Computed values

We ran HSE12s on a sheet of Sb3Se4 (space group R-3m) (2 layers) (remark: doubtful) and found that its vacuum work function is 4.6 eV. When the (100) SrCa₂Cu₉ surface (space group C2/m) (8.4 Å thick) is calculated with HSE06, the vacuum work function is 3.2 eV. When the (112̄0) SrAu₂Ga₂Sn surface (space group P3̄m1) (6.8 Å thick) is calculated with r²SCAN+SOC, the vacuum work function is 3.7 eV. We ran LDA on a (11-20) film of CoCu2Al (about 8 Å thick) and found that its vacuum work function is 4.2 eV.